Simulation summary

Crystal, Space group, Case, Functional, Remark, Result, experimental value
Er2FeGa8, P4/mmm, -, r²SCAN, 4f moments left out, magnetization M 0.00 μB/atom, -
LaPd2GeSb, "P4/nmm, no. 129", -, r²SCAN+rVV10, -, increase in Raman shift of the highest-energy Raman-allowed mode under a linear compression of 1% 14.2 1/cm, -
Ce3Pt3Sb4, "I-43d, no. 220", -, r²SCAN+rVV10, -, elastic shear modulus 52 GPa; Young's modulus E 133 GPa, -
ordered AlSb0.125As0.875, "F-43m, no. 216", "temperature: 300, grain: 2", r²SCAN, -, lattice thermal conductivity κ_L in the c direction at room temperature from the phonon BTE with the r2SCAN functional 57.08 W/mK, -
tetragonal LiBO2, -, -, "strained cells' levels (r²SCAN, without spin-orbit coupling)", -, conduction-band deformation potential 3.2 eV, -
HoCrTeO6, "P-31c, no. 163", (10-10) slab, r²SCAN+U+rVV10, -, surface energy 1.77 J m-2, -
ZnSiAsP, "Cc, no. 9", -, HSE06, -, "theoretical smallest direct band-gap energy E_g,dir 1.81 eV; theoretical band gap with SOC 1.78 eV", -
ErCrTeO6, "P-31c, no. 163", -, r²SCAN+U, 4f moments left out, magnetization M 0.00 μB/atom, -
SrTe2, "I4/mcm, no. 140", -, Boltzmann equation in r²SCAN, -, "relative coherence contribution to the lattice thermal conductivity at room temperature (BTE, r2SCAN) 5.67 %; κ_L anisotropy (max/min) at room temperature from the r²SCAN phonon BTE 1.19; smallest eigenvalue of the κ_L tensor at room temperature (r2SCAN-BTE) 1.49 W/mK; average phonon broadening relative to mode frequency at room temperature from the BTE with the r2SCAN functional 2.54 %; lattice thermal conductivity (κ_xx + κ_yy + κ_zz)/3 at room temperature in r2SCAN 1.7 W/mK", -
LiLa2RuO6, "P21/c, no. 14", -, r²SCAN, -, elastic shear modulus 59 GPa; Young's modulus E 150 GPa, -
Mn3Ni7Ge2, "I4/mmm, no. 139", -, r²SCAN, -, elastic shear modulus 65 GPa; Young's modulus E 173 GPa, -
Bi8Te3, "R-3m, no. 166", (01-15) slab, r²SCAN, -, surface energy 0.36 J m-2, -
cubic MgO2, -, -, r²SCAN, -, density ρ 3.33 g cm⁻³; energy above the convex hull of competing phases 120 meV per atom; cohesive energy per atom 4.33 eV per atom, "density = 3.3 g/cm³, cohesive energy = 303.6 kcal/mol, or 4.388 eV per atom (single crystal, atomization enthalpy at 298.15 K)"
Hf2Pd3P3, "Pnma, no. 62", (2 0 1) slab, PBEsol, -, surface energy 1.51 J m-2, -
Y2ZrN3, "P-3m1, no. 164", -, r²SCAN, -, magnetization M 0.00 μB/atom, -
sudburyite (PdSb), "P63/mmc, no. 194", (20-21) slab, r²SCAN, -, workfunction 4.63 eV, -